First-principles data

compound, space group, case, functional, remark, result
Ga6Se5S, -, nanosheet, GAM, doubtful, ionisation energy 5.80 eV
Heusler NbCo2Ga, -, "(110) face, 4.2 Å slab", BEEF-vdW, -, work function φ 4.45 eV
WSi4C5, R3m, "P substituting for C (site 1 of 5), 20% P", rev-vdW-DF2, "doubtful: the average over energy may be far from the value at the Fermi level itself, and can even change the other way", D(E) averaged from about 0.4 eV below to about 0.4 eV above E_F 0.179 states/eV per atom
Ti4CoCu3, #99, "substitutional cadmium on the copper site (next to 2 Co, 6 Cu and 6 Ti), on 1 of 12 sublattice sites", PBEsol, -, D(E) averaged from about 0.4 eV below to about 0.4 eV above E_F 0.876 states/eV per atom
AgInSe2, -, "(11-20) film, about 9 Å thick (on the ordered crystal's own axes)", HSE06, doubtful: this k-mesh is coarse for a metal, electron affinity χ 4.52 eV
KHBr2, #194, "neutral missing bromine atom, periodic cell with 32 atoms", r2SCAN, -, net μ_spin per cell 1 μ_B
Co2AlSi, -, "thin (110)-oriented layer, thickness: approx. 8 Å, indexing: ordered cell, substitution: In for outermost Al", HISS, -, net magnetization 0.51 μB per atom
ScRh3, Pm-3m, "(111) surface, 4.5 Å film", optB88-vdW, -, D(E) averaged from about 0.2 eV below to about 0.2 eV above E_F 1.660 states/eV per atom
SrNiGe3, #107, -, PBEsol+DMFT, -, long-time d-shell moment in the paramagnet (maximum over sites) 0.033 μ_B; max. d-shell μ_inst 0.968 μ_B
Sc2BiSbTe6, #6, "nanosheet, thickness 1 layer", rVV10, doubtful, electron affinity χ 3.70 eV
AlGeO3, #162, "(10-10) face, 8.4 Å slab", MS-PBEl, -, calculated E_g 3.51 eV
Zr2Co3Si5, #15, "substitutional aluminum on the silicon site (site 1 of 3), on 1 of 20 sublattice sites", r2SCAN, -, cell parameter a 11.99 Å; b 9.356 Å; lattice constant c 5.469 Å; avg. dopant–NN distance (4 neighbors) 2.341 Å; lattice volume change on a per-atom basis 0.529 %
Ni3Cu4, #139, "neutral interstitial hydrogen atom, 35-atom simulation cell, Cu-rich chemical potentials", BEEF-vdW, doubtful: it includes the strain energy of another functional's geometry, defect formation enthalpy ΔH_f 0.30 eV
La2PdCuGe2, #187, -, optB88-vdW, -, D(E) averaged from about 0.4 eV below to about 0.4 eV above E_F 0.632 states/eV per atom
SrIr4Ga2Ge4, -, "(001) film, about 9 Å thick (on the ordered crystal's own axes), with Sn for the outermost Ge", PBEsol, doubtful, D(E) averaged from about 0.2 eV below to about 0.2 eV above E_F 0.364 states/eV per atom
hexagonal Ga2S3, -, "substitutional selenium on the gallium site (site 1 of 2), on 1 of 12 sublattice sites", MACE-MPA-0 (machine-learned potential), -, substitution energy E_sub 2.90 eV
Ga3B2As5, #44, "neutral missing arsenic atom (next to 2 B and 2 Ga), periodic cell with 50 atoms", HISS, -, calculated largest energy gap near the Fermi level 0.378 eV; calculated energy gap between occupied and unoccupied states 0.000 eV; net μ_spin per cell 1 μ_B; maximum local spin moment 0.233 μ_B
Zr3MoC2N2, #8, "(010) face, 4.8 Å slab", r2SCAN, -, average nearest-neighbor distance 2.080 Å; separation of the film's two opposite outermost atomic planes 3.410 Å; minimum interatomic distance 1.876 Å
La2Ir2Ni, #71, "(100) face, 4.3 Å slab", HSE06, -, calculated E_g 0.00 eV
ordered Hg0.25Zn0.75Te, #160, -, r2SCAN, -, cell parameter a 4.398 Å; lattice constant c 43.28 Å
Ca3MgIn, Cmcm, -, r2SCAN, -, volume 32.0 Å³/atom
ordered GaP0.375As0.625, #3, "neutral missing phosphorus atom (site 2 of 2), 32-atom supercell, referenced to the pure elements", PET-OMat-S (machine-learned potential), -, defect formation enthalpy ΔH_f 3.05 eV
CaIr2Sn2, #67, "substitutional zirconium on the calcium site, on 1 of 6 sublattice sites", r2SCAN, -, cell parameter a 6.132 Å; b 6.155 Å; lattice constant c 11.15 Å; avg. dopant–NN distance (16 neighbors) 3.401 Å; lattice volume change on a per-atom basis -1.845 %
Ag4Al5, #2, "(100) face, 16.1 Å slab", HSE12, doubtful: it includes the strain energy of another functional's geometry, surface energy σ 0.96 J m⁻²